First-principles data

We ran r²SCAN, for the best-conducting or the mean polarisation on YHfN (#187) (remark: above a zero of ε1 at 0.31 eV that is too damped to count) and found that its energy of the lowest plasmon for the best-conducting or the mean polarisation is 13.68 eV.

When HfTaN2 (#123) is calculated with r²SCAN, for the best-conducting or the mean polarisation (remark: above a zero of ε1 at 4.10 eV that is too damped to count), the energy of the lowest plasmon for the best-conducting or the mean polarisation is 19.30 eV.

When Li2SrZn2Si2 (#166) is calculated with r²SCAN, for the best-conducting or the mean polarisation (remark: above a zero of ε1 at 0.55 eV that is too damped to count), the energy of the lowest plasmon for the best-conducting or the mean polarisation is 12.65 eV.

When Zr2GeTe (#194) is calculated with r²SCAN, for the best-conducting or the mean polarisation (remark: above a zero of ε1 at 0.37 eV that is too damped to count), the energy of the lowest plasmon for the best-conducting or the mean polarisation is 17.15 eV.

We ran r²SCAN+rVV10, for the best-conducting or the mean polarisation on Pm4HgS2 (#63) (remark: above a zero of ε1 at 3.31 eV that is too damped to count) and found that its energy of the lowest plasmon for the best-conducting or the mean polarisation is 12.94 eV.

When NbMoTe4 (#187) (wavelength: 3540, thickness: 10) is calculated with r²SCAN, for the best-conducting or the mean polarisation, the energy of the lowest plasmon for the best-conducting or the mean polarisation is 0.49 eV and the photon energy at which transitions between bands give an ε2 of 1 for the best-conducting or the mean polarisation is 0.61 eV.

When La2Ni2In (#127) is calculated with r²SCAN, for the best-conducting or the mean polarisation (remark: above a zero of ε1 at 1.17 eV that is too damped to count), the energy of the lowest plasmon for the best-conducting or the mean polarisation is 12.28 eV.

When Zr6MoZn5 (Cmmm) is calculated with r²SCAN, for the best-conducting or the mean polarisation (remark: above a zero of ε1 at 0.61 eV that is too damped to count), the energy of the lowest plasmon for the best-conducting or the mean polarisation is 15.75 eV.